| compound | symmetry | theory | enthalpy of formation [eV atom⁻¹] |
|---|---|---|---|
| monoclinic Ag2InS2Se | No. 9 | PBEsol | -0.24 |
| tetragonal Fe5Si4W | No. 123 | HSE06 | 0.14 |